{"formula": "Li6BN3", "sg": "Pmmm", "xc": "r2SCAN", "computed direct gap E_g^dir [eV]": 0.74}
{"formula": "NaBaBi", "sg": "P-62m", "xc": "r²SCAN+rVV10", "computed direct gap E_g^dir [eV]": 0.89}